γ-TiCu [#129], (001) surface, d_slab = 11.8 Å
functional: DFT-PBE
average nearest-neighbor distance ⟨d_NN⟩: 2.593 Å
film thickness measured between the outermost atomic centers: 9.960 Å
minimum interatomic distance: 2.562 Å